DFT results

Crystal; Space group; Method; εs
orthorhombic Br2 Cl1 K1 Mg1; Cmcm; r2SCAN+rVV10; 6.6
orthorhombic Al2 O4 Pb1; Ama2; r2SCAN; 15.1
monoclinic O13 S4 Sr1; C2/c; r2SCAN+rVV10; 5.4
monoclinic Nd8 O19 Se9 Ti8; Pm; r2SCAN; 79.0
orthorhombic Al2 Ca5 Sb6; Pbam; r2SCAN; 18.0
tetragonal Ca1 F8 Na2 Zr1; I-4; r2SCAN; 11.3
Ca2LuBiO6; R-3; r2SCAN+rVV10; 19.3
RbBi2Br7; P-1; r2SCAN+rVV10; 12.7
CsHgAs; Cmcm; r2SCAN; 10.7
orthorhombic Ag1 As1 Na2; Cmcm; r2SCAN+rVV10; 16.0
triclinic Be1 F3 Na1; P-1; r2SCAN+rVV10; 4.1
monoclinic Cl2 O3 Po1 Zn2; P2_1/m; r2SCAN+rVV10; 14.9
RaAg2S2; P-3m1; r2SCAN; 16.7
triclinic C1 N2 O4 Pr2 Si1; P-1; r2SCAN+rVV10; 11.6
MgTaC2O5; C2/m; r2SCAN+rVV10; 12.5
orthorhombic As1 Au1 K2; Cmcm; r2SCAN+rVV10; 11.2
cubic Al1 Ba2 O6 Ta1; Fm-3m; r2SCAN; 24.4
RbTi2F9; C2/c; r2SCAN; 7.8
triclinic Ga1 In1 S2; P-1; r2SCAN+rVV10; 12.5
tetragonal In1 K2 Te4 Tl1; I-42m; r2SCAN+rVV10; 12.6
tetragonal Cl4 Li2 Zn1; I-42m; r2SCAN; 4.5
tetragonal N1 Na1 Sr1; P4/nmm; r2SCAN; 86.5
tetragonal O4 Sc1 Ta1; I4_1md; PBEsol; 40.9
fergusonite HoNbO4; -; r2SCAN; 19.4